First-principles data

ZnCrAlS₄ in No. 74, Si(Al) center, 1/4 substitution by HSE06 hybrid DFT (remark: doubtful: the moment doesn't fit the electron count, so bands are partly filled on this k-mesh) → calculated maximum bandgap in the neighbourhood of the Fermi energy 1.414 eV, calculated gap between the highest occupied and lowest unoccupied levels 0.000 eV, total spin moment per cell 11.25 μB, highest spin magnetic moment among all atomic sites 2.878 μB
ordered WS₀.₅Se₁.₅ in No. 156, Mo(W) center (site 4 of 4), 1/12 substitution by HISS → calculated maximum bandgap in the neighbourhood of the Fermi energy 1.285 eV, calculated gap between the highest occupied and lowest unoccupied levels 1.285 eV